Calculated properties

r2SCAN+rVV10 run on Ti2AlN(0001) [P6_3/mmc] grown on AgGaTe2(101) [I-42d] finished: shortest film–substrate distance = 2.58 angstrom, interface dipole barrier = -0.345 eV
r2SCAN+rVV10 run on NdMg2(111) [Fd-3m] grown on HfO2(101) [P4_2/nmc] finished: shortest film–substrate distance = 2.04 angstrom, interface dipole barrier = -0.378 eV